BaP2O6 in P212121 / a fit to the RPA's screening (on r2SCAN's bands) / inverse range of the screening 1.39 Å⁻¹